Calculated properties

We ran PBEsol on a (100)-oriented surface of BaMnIrAs2 (I-4m2) (3.9 Å slab) (remark: not the ground state; doubtful) and found that its spin polarisation near the Fermi level is -34.76 %.

When a (010)-oriented surface of TiV2C2 (Immm) (6.0 Å slab) is calculated with MS-PBEl, the work function is 3.84 eV.

When NiCu15 (P-6m2) is calculated with HSE06, the density of states within about 0.4 eV of the Fermi level is 0.244 states/eV per atom.

We ran MACE-MPA-0 (machine-learned potential) on FeCo4Pd3Pt3Cu (Pm) and found that its volume is 13.6 Å³/atom.

We ran r2SCAN+SOC on La4SbTe2S (P2/m) and found that its density of states within about 0.4 eV of the Fermi level is 0.512 states/eV per atom.

We ran TM on a neutral Ag-on-Au antisite (Ag_Au) in AuAg2 (I4_1/amd) (simulation box of 24 atoms) and found that its density of states within about 0.4 eV of the Fermi level is 0.304 states/eV per atom.

When KLaS2 (R-3m) is calculated with r2SCAN+D3(BJ)-ATM, the calculated smallest direct gap is 3.227 eV.

We ran PET-OMat-S (machine-learned potential) on the (11-20) surface of ErTlSe2 (R-3m) (4.1 Å film) and found that its surface energy is 0.35 J/m2.

When the (010) surface of Pd6NiAl2 (Fmmm) (10.3 Å film) is calculated with rev-vdW-DF2 (remark: doubtful: it includes the strain energy of another functional's geometry), the surface energy is 1.66 J/m2.

When a (11-20)-oriented surface of MgZn4S3Te2 (R3m) (6.0 Å slab) is calculated with LDA, the calculated smallest direct gap is 2.320 eV.

We ran PBEsol+DMFT on Na3Li3Zn2NiO6 (P31m) and found that its largest lasting moment of a d shell in the paramagnet is 1.901 μB and its largest instantaneous moment of a d shell is 1.929 μB.

We ran PBEsol on a (010)-oriented surface of ScHfGe4 (Amm2) (11.4 Å slab) and found that its work function is 4.39 eV.

We ran SevenNet-0 (machine-learned potential) on a neutral O vacancy defect (Vac_O) (site 1 of 2) in SrNb5O8 (P4/m) (supercell size: 28 atoms, reference: pure elements) and found that its formation energy is 5.21 eV.

We ran r2SCAN on a (100)-oriented surface of Zr2Si (I4/mmm) (7.7 Å slab) and found that its surface energy is 1.94 J/m2.

We ran PBEsol on In2Te (C2/m) and found that its formation energy is -0.16 eV/atom. Measurements on In2Te (orthorhombic, Pnnm) find a formation enthalpy of -79.9 kJ/mol (298 K).

We ran HSE06 on SrMg2Y (P4/mmm) and found that its calculated band gap is 0.00 eV.

When N-site As (As_N) (site 2 of 8) in Zn3In2Ge3N8 (Pm) (1 in every 16 substituted) is calculated with SevenNet-0+D3(BJ) (machine-learned potential), the substitution energy is 2.07 eV.

We ran r2SCAN+SOC on a (100)-oriented surface of La2Au2Ga (P4/mbm) (11.8 Å slab) and found that its work function is 2.99 eV.

We ran r2SCAN on S-site Bi (Bi_S) (next to 4 Cd) in Cd5HgS6 (P2) (1 in every 12 substituted) and found that its substitution energy is 3.04 eV.

When Ag5Cu2 (C2/m) is calculated with vdW-DF, the calculated band gap is 0.00 eV.

When a (110)-oriented surface of Au3Ag2 (P4/m) (4.5 Å slab) is calculated with PBEsol, the work function is 4.74 eV.

When Ca2VO3 (Immm) is calculated with DD-RSH-CAM, the calculated widest gap near the Fermi level is 4.635 eV, the calculated gap between filled and empty levels is 4.635 eV and the largest spin moment on one atom is 2.464 μB.

We ran TM on Mg2InN (R-3m) and found that its density of states within about 0.2 eV of the Fermi level is 0.282 states/eV per atom.

We ran HSE06 on Nb5V (C2/m) and found that its density of states within about 0.2 eV of the Fermi level is 1.228 states/eV per atom.